Computed values

Ti3MoSi8 (C222, orthorhombic), neutral Si vacancy defect (next to 5 Si and 5 Ti), 36-atom supercell, elemental reference states
functional: PBEsol
E_f: 2.60 eV

Hf3MoC4 (R-3m, rhombohedral), neutral Mo-on-Hf antisite defect (site 1 of 2), 32-atom supercell, elemental reference states
functional: PBE
remark: doubtful: it includes the strain energy of another functional's geometry
E_f: 1.98 eV

ordered Ge0.5Si2.5N4 (Pm, monoclinic), neutral N vacancy defect (site 2 of 8), 28-atom supercell, elemental reference states
functional: PBEsol
E_f: 4.42 eV

MgZn4Te5 (Cm), neutral Te vacancy (site 3 of 5), 30-atom cell, from the pure elements
functional: PBEsol
E_f: 2.83 eV

Ta3VO8 (Cmmm, orthorhombic), neutral O vacancy defect (site 1 of 3), 24-atom supercell, elemental reference states
functional: WC
remark: doubtful: it includes the strain energy of another functional's geometry
E_f: 6.28 eV

ordered Ge1.5Si1.5N4 (C2, monoclinic), neutral Si vacancy defect (site 1 of 2), 28-atom supercell, elemental reference states
functional: PBE
E_f: 9.80 eV

PdZnAl4 (I222), neutral Pd vacancy, under -1.2% of biaxial strain in the (100) plane, 24-atom cell, from the pure elements
functional: AM05
remark: doubtful: it includes the strain energy of another functional's geometry
E_f: 2.47 eV

InGa2AlO6 (R3, rhombohedral), neutral Ga vacancy defect (site 1 of 2), 40-atom supercell, elemental reference states
functional: PBEsol
E_f: 8.83 eV

WMoS2Se2 (P3m1, trigonal), neutral S-on-Mo antisite defect, 24-atom supercell, elemental reference states
functional: MACE-MPA-0+D3(BJ) (machine-learned potential)
E_f: 4.89 eV

In3Ga2As3Sb2 (Cm), neutral Sb vacancy (next to 4 In), 30-atom cell, from the pure elements
functional: WC
remark: doubtful: it includes the strain energy of another functional's geometry
E_f: 1.51 eV

ordered Hf0.5Zr0.5O2 (Pc, monoclinic), neutral Hf-on-Zr antisite defect, 24-atom supercell, elemental reference states
functional: SevenNet-l3i5 (machine-learned potential)
E_f: -0.60 eV

TiSnS4 (I-4, tetragonal), neutral Sn vacancy defect, 30-atom supercell, elemental reference states
functional: LDA
E_f: 2.07 eV

ordered MoS1.5Se0.5 (P3m1, trigonal), neutral Se vacancy defect, 24-atom supercell, elemental reference states
functional: SCAN
remark: doubtful: it includes the strain energy of another functional's geometry
E_f: 2.44 eV

B2NP (R3m, rhombohedral), neutral N vacancy defect, 28-atom supercell, elemental reference states
functional: PET-OMat-S (machine-learned potential)
E_f: 2.66 eV

GaAl3O6 (R3), neutral Ga vacancy, 40-atom cell, from the pure elements
functional: MACE-MPA-0 (machine-learned potential)
E_f: 8.76 eV

alpha-Ta2C (P-3m1), neutral C interstitial, under -1.5% of biaxial strain in the (0001) plane, 27-atom cell, C-rich
functional: PBEsol
E_f: -0.54 eV